{"compound": "tetragonal Fe2NiZnC", "space_group": "P4/mmm", "system": "moments aligned ↑↑↓", "method": "AM05", "density of states within about 0.4 eV of the Fermi level [states/eV per atom]": 0.840, "spin polarisation near the Fermi level [%]": -15.99, "largest spin moment on one atom [μB]": 1.452, "energy relative to the parallel start [meV per Fe atom]": 11.51}
{"compound": "tetragonal Ti4NiAl5", "space_group": "P4/mmm", "method": "PET-OMat-S (machine-learned potential)", "elastic constant C44 [GPa]": 115.6, "Poisson's ratio (Hill average)": 0.253, "longitudinal speed of sound in a polycrystal [km/s]": 7.046, "transverse speed of sound in a polycrystal [km/s]": 4.050, "elastic Debye temperature [K]": 538.8}
{"compound": "D023 MnPd3", "measured": "a = 3.87 Å (long-period Cu3Au-type superlattice, powder, neutron diffraction)", "method": "r2SCAN meta-GGA", "lattice constant a [Å]": 3.917, "lattice constant c [Å]": 15.60, "density [g/cm³]": 10.38, "mean distance to the nearest neighbour [Å]": 2.755, "shortest distance from Mn to its first shell of neighbours [Å]": 2.751, "longest distance from Mn to its first shell of neighbours [Å]": 2.777}
{"compound": "trigonal Na2SrSe2", "space_group": "P-3m1", "system": "-2% isotropic strain within the (11-20) plane", "method": "HSE06 hybrid DFT", "strain normal to the (11-20) plane [%]": 1.451}
{"compound": "orthorhombic BaScCuSe3", "space_group": "Cmcm", "method": "GGA-PBEsol", "theoretical smallest direct gap [eV]": 0.785}
{"compound": "Hg3ZnS2Te2", "space_group": "P3m1", "system": "-1.2% biaxial strain in the (0001) plane", "method": "OFR2", "volume [Å³/atom]": 28}
{"compound": "monoclinic ordered BaCaZnAs0.5P0.5Bi", "space_group": "Cm", "system": "at a pressure of 3 GPa", "method": "r2SCAN meta-GGA", "theoretical band gap [eV]": 0.4}
{"compound": "Sc2LiCu2", "space_group": "I4/mmm", "system": "on the lattice of Sc2PtCu2", "method": "r2SCAN meta-GGA", "elastic constant C33 [GPa]": 134.1, "elastic constant C44 [GPa]": 38.29, "Poisson's ratio (Hill average)": 0.329, "longitudinal speed of sound in a polycrystal [km/s]": 5.288, "transverse speed of sound in a polycrystal [km/s]": 2.668, "elastic Debye temperature [K]": 353.4}
{"compound": "tetragonal CrRh4NiAl2", "space_group": "P4/mmm", "method": "r2SCAN meta-GGA", "remark": "doubtful", "formation energy [eV/atom]": -0.6}
{"compound": "tetragonal Zn4BiSe2Cl", "space_group": "I4/mmm", "method": "r2SCAN meta-GGA", "formation energy [eV/atom]": -0.3}
{"compound": "monoclinic Ca6SiGe5", "space_group": "C2", "method": "r2SCAN meta-GGA", "formation energy [eV/atom]": -0.7}
{"compound": "trigonal BaZn2As2", "space_group": "P-3m1", "system": "-1% isotropic strain within the (0001) plane", "method": "HSE06+BSE", "median energy of the optical transitions [eV]": 3.119}